Computed values

PBEsol+D3(BJ) gives GeSi₂O₆ (C222, no. 21) (-1.6% (010) biaxial strain) an electron band mass of 0.59 m_0.
WC gives LiHNb₂O₆ (R3, no. 146) (at a pressure of 3 GPa) (remark: doubtful) an electron band mass of 1.54 m_0.